Calculated properties

LDA run on Ga5AlPAs2Sb3 (space group Cm, No. 8) (remark: doubtful: it includes the strain energy of another functional's geometry) finished: E_mix (ref. Ga6PAs2Sb3 and Al6PAs2Sb3, both Cm) = 10.25 meV/atom
HSE12s run on Al3Ga3PAs2Sb3 (space group Cm) (remark: doubtful: it includes the strain energy of another functional's geometry) finished: E_mix (ref. Ga6PAs2Sb3 and Al6PAs2Sb3, both Cm) = 16.84 meV/atom